Mg1 Ni1 Pd1 Sn2 (space group P3m1, No. 156) / DFT-r2SCAN / formation energy per atom: -0.37 eV atom⁻¹
SnGe2O6 (space group P-31m), temperature: 300, carriers: electrons, doping: 19 / DFT-r2SCAN / deformation potential Ξ of the conduction band: 13.00 eV / AMSET input high-frequency relative permittivity: 4.1 / relative permittivity εr (static, AMSET input): 12.2 / effective polar optical phonon energy: 72 meV / longitudinal modulus CL as entered in AMSET: 403 GPa
Hf5O7F6 (space group Pmma) / DFT-HSE06 / net magnetization: 0.00 μB/atom
N13 Si10 (space group P-6, No. 174) / r²SCAN+rVV10 with independent particles and HSE06's gap / ion-clamped dielectric constant within the independent-particle approximation (IPA): 4.05 / νd: 49.6 / polarization anisotropy of the absorption onset: 0.22 eV / α(589 nm): 0.00 per μm
Ba8 S16 Si1 Ti3 (space group Pm, No. 6) / DD-r²SCANH with spin-orbit coupling / calculated band gap: 3.72 eV
GaAl2Se3Br2 (space group P-3m1) / r²SCAN+D4 / net magnetization: 0.00 μB/atom
Au2 O2 Sr1 (space group I41/amd, No. 141) / DFT-r2SCAN / average volume per atom: 17.5 A^3/atom
cubic rubidium tantalate / DFT-HSE06 / calculated band gap: 3.47 eV
Ga1 Pt1 (space group Pnma, No. 62) / anisotropic Eliashberg theory in PBEsol / superconducting critical temperature Tc (anisotropic Migdal–Eliashberg): 0.3 K; vs expt.: Ga1 Pt1 (B20, P213): superconducting temperature = 1.74 K
O6 Pb3 Ti1 (space group P4bm, No. 100) / DFT-PBEsol / density: 8.59 g/cc
TlBiS2 (space group R-3m) / DFT-HSE06 / calculated lowest direct bandgap: 0.93 eV; vs expt.: band gap = 0.4 eV
Ca1 Ga1 Mg2 N3 (space group P63/mmc, No. 194) / DFT-r2SCAN / formation energy per atom: -0.80 eV atom⁻¹